Simulation summary

[rVV10] In7GaSe8 [Cm]: lowest optical phonon frequency at Γ (imaginary shown as negative) = 39.01 cm-1
[rVV10] NiPuC2 [Amm2, No. 38], (010) facet, 6.8 Å film: work function Φ = 3.90 eV